Calculated properties

crystal; system; method; remark; result
amorphous In-Ga-Zn oxide (In:Ga:Zn = 3:1:2); "O atom (bonded to 3 In, 1 Ga and 1 Zn; to 2 In, 1 Ga and 1 Zn without the defect; 2.77 Å from the defect) at an O vacancy with one H 4.4 Å away (charge -1; as H on metal; the missing O was bonded to 3 In; the metals nearest to the vacant site are In at 1.5 Å, In at 2.2 Å, Ga at 2.5 Å, In at 2.7 Å and In at 3.5 Å)"; LAK on r2SCAN geometries; "such values missed their lab check; a learned potential made the glass; it may ionize in a larger cell; metals trap two of the electrons, and in HSE06 such forms are almost never as stable as charge +1; includes a lasting rearrangement of the glass"; NQCC C_Q for ¹⁷O -3.07 MHz
amorphous In-Ga mixed oxide with a molar In-to-Ga ratio of 1:5; "O atom (bonded to 1 In and 3 Ga; 3.92 Å from the defect) at an O vacancy holding one H (charge -1; as H on metal; the missing O was bonded to 1 In and 2 Ga; nearest metals Ga at 1.7 Å, In at 1.9 Å, Ga at 2.1 Å, Ga at 3.1 Å and Ga at 3.6 Å)"; HSE06 on r2SCAN geometries; "such values missed their lab check; a learned potential made the glass; metals trap two of the electrons, and in HSE06 such forms are almost never as stable as charge +1"; NQCC C_Q for ¹⁷O -2.42 MHz
amorphous InGaZnO_x (In/Ga/Zn molar ratio 3/1/1); "O atom (bonded to 1 In, 1 Ga and 2 Zn; 2.79 Å from the defect) at an O vacancy holding one H (charge -1; as H on metal; the missing O was bonded to 3 In and 1 Ga; nearest metals Ga at 1.6 Å, In at 1.8 Å, In at 2.3 Å, In at 2.7 Å and In at 3.4 Å)"; LAK on r2SCAN geometries; "such values missed their lab check; a learned potential made the glass; metals trap two of the electrons, and in HSE06 such forms are almost never as stable as charge +1"; NQCC C_Q for ¹⁷O -2.34 MHz
amorphous InGaZnO_x (In/Ga/Zn molar ratio 2/1/3); "O atom (bonded to 1 In and 2 Zn; 3.90 Å from the defect) at interstitial H (charge +1; as a hydroxyl; nearest metals In at 2.5 Å, In at 2.6 Å, Ga at 2.6 Å, Zn at 2.7 Å and In at 2.7 Å)"; LAK on r2SCAN geometries; "such values missed their lab check; a learned potential made the glass"; NQCC C_Q for ¹⁷O -3.17 MHz
amorphous Ga-Zn oxide (Ga:Zn = 5:1); O atom (bonded to 3 Ga at 1.89 to 1.96 Å) (the lower in coupling of 2 such), defect-free, quenched sample 4; HSE06 on r2SCAN geometries; "such values missed their lab check; a learned potential made the glass"; NQCC C_Q for ¹⁷O 4.18 MHz
amorphous In-Ga oxide (In:Ga = 2:1); "O atom (bonded to 3 In and 1 Ga; 2.83 Å from the defect) at an O vacancy holding one H (charge +1; as H on metal; the missing O was bonded to 2 In and 1 Ga; nearest metals Ga at 1.9 Å, In at 2.1 Å, In at 2.4 Å, Ga at 3.0 Å and In at 3.1 Å)"; LAK on r2SCAN geometries; "such values missed their lab check; a learned potential made the glass"; NQCC C_Q for ¹⁷O 3.59 MHz
amorphous In-Ga-Zn oxide (In:Ga:Zn = 1:3:6); "O atom (bonded to 1 In and 3 Zn; 3.54 Å from the defect) at an O vacancy holding two H (charge +2; as one H on metal and a hydroxyl; the missing O was bonded to 1 Ga and 3 Zn; nearest metals Ga at 1.6 Å, Zn at 2.1 Å, Zn at 2.1 Å, Zn at 2.6 Å and In at 3.4 Å)"; DFT (r2SCAN); "such values missed their lab check; a learned potential made the glass"; "NQCC C_Q for ¹⁷O -2.56 MHz; EFG asymmetry parameter η 0.30"
amorphous In-Zn mixed oxide with a molar In-to-Zn ratio of 1:3; "O atom (bonded to 1 In and 3 Zn; 3.53 Å from the defect) at an O vacancy (charge 0; the missing O was bonded to 1 In and 3 Zn; nearest metals Zn at 1.5 Å, Zn at 1.5 Å, In at 2.1 Å, Zn at 2.5 Å and Zn at 3.0 Å)"; HSE06 on r2SCAN geometries; "such values missed their lab check; a learned potential made the glass; it may ionize in a larger cell"; NQCC C_Q for ¹⁷O 4.01 MHz